First-principles data

compound & case & method & remark & result \\
\hline
amorphous GeSe network & reaction Ge-Se + CH3OH → Ge-OCH3 + H-Se of one molecule with one Ge-Se bond, at one 2.58 Å bond picked as typical, with the attacked Ge bonded to 2 Se and 1 Ge, and the leaving Se to 3 Ge at angles of 92° and 93° to the bond, at the transition state & r2SCAN+rVV10 & a learned potential made the glass; other bonds change too & imaginary-mode wavenumber with the rest of the host held rigid 283 cm^-1; distance between the attacked Ge and the leaving Se 3.20 Å; r(Ge_attacked–O_molecule) 1.89 Å; distance d(O–H) between the molecule's O and the H being transferred 1.48 Å; distance between the leaving Se and the transferred H 1.61 Å \\
amorphous TiO2 network & reaction Ti-O + H2S → Ti-SH + H-O of one molecule with one Ti-O bond, at one 2.17 Å bond picked as typical, with the attacked Ti bonded to 6 O, and the leaving O to 3 Ti at angles of 102° and 112° to the bond, at the transition state & r2SCAN+rVV10 & a learned potential made the glass; other bonds change too; the attacked bond doesn't fully break & imaginary-mode wavenumber with the rest of the host held rigid 564 cm^-1; distance between the attacked Ti and the leaving O 2.84 Å; r(Ti_attacked–S_molecule) 2.89 Å; distance d(S–H) between the molecule's S and the H being transferred 1.51 Å; distance between the leaving O and the transferred H 1.32 Å \\
amorphous Y2O3 network & reaction Y-O + NH3 → Y-NH2 + H-O of one molecule with one Y-O bond, at one 2.33 Å bond picked for a low product, with the attacked Y bonded to 7 O, and the leaving O to 4 Y at angles of 103°, 132° and 139° to the bond, at the transition state & r2SCAN+rVV10 & a learned potential made the glass; other bonds change too & imaginary-mode wavenumber with the rest of the host held rigid 861 cm^-1; distance between the attacked Y and the leaving O 3.72 Å; r(Y_attacked–N_molecule) 2.70 Å; distance d(N–H) between the molecule's N and the H being transferred 1.28 Å; distance between the leaving O and the transferred H 1.23 Å \\